Simulation summary

Crystal	Symmetry	System	Functional	Remark	Smallest-magnitude principal component of A(²⁷Al) [MHz]	Aluminum-27 A-tensor principal value ranked second by magnitude [MHz]	Largest-magnitude principal value of the ²⁷Al hyperfine tensor [MHz]
α-Al2O3	R-3c	P on O's site, charge 0, spin 1/2, about C2 symmetry, nucleus: Al with 5 O at 1.79 to 2.14 Å and 1 P at 2.24 Å, 2.24 Å from the atom with the most spin, mean of 2 alike	HSE06	the isotropic part lacks core polarization	51.9	52.1	71.2
AlN (aluminum nitride)	-	P_N defect, charge +1, spin 1/2, about C3v symmetry, nucleus: Al with 4 N at 1.90 to 1.91 Å, 3.1 Å from the atom with the most spin	HSE06	the isotropic part lacks core polarization	6.03	6.03	6.66